Q: What does transition-state theory on rev-vdW-DF2//r²SCAN+rVV10 give for the reaction [C4H9S]* + HfCl4 → Cl* + [C4H9S]HfCl3 at a full inhibitor layer of butanethiol (bound by BuSH + OH* → C4H9S* + H2O; 5.2 per nm²), less one molecule per cell, on a-InGaZnO$_{4}$ with a surface OH coverage of 6.9 per nm² (1.16 nm² slab cell, gas phase at 10 Pa) (remark: not checked against measurements; from a constrained structure, not a true saddle; one patch of a glass that a learned potential made; the products lie above the transition state; the slab has a lower form; the top may be a constrained point on the way into the layer; with estimated vibrations)?
A: The common logarithm of the forward reaction rate coefficient (per second, from the adsorbed state) at 250 °C is 7.4.

Q: What does DFT (r2SCAN) give for an O atom (of a hydroxyl; neighbours In at 2.19 Å (which has 5 O), In at 2.34 Å (6 O), In at 2.37 Å (6 O); H at 0.992 Å; 0.99 Å from the defect) at interstitial H (charge -1; as a hydroxyl; nearest metals In at 2.6 Å, In at 2.7 Å, In at 3.0 Å, In at 3.2 Å and In at 3.2 Å) in In$_{2}$O$_{3}$ in the amorphous state (remark: not checked against measurements; a learned potential made the glass; it may ionize in a larger cell; metals trap two of the electrons, and in HSE06 such forms are almost never as stable as charge +1; includes a lasting rearrangement of the glass; without the cell's charged background, about 0.2 eV higher per unit of positive charge; with the core hole its sign may differ)?
A: The initial-state O 1s core-level binding energy shift relative to the O average in the defect-free film is 0.96 eV and the initial-state O 1s core-level binding energy shift relative to the same atom in the defect-free structure is 1.33 eV.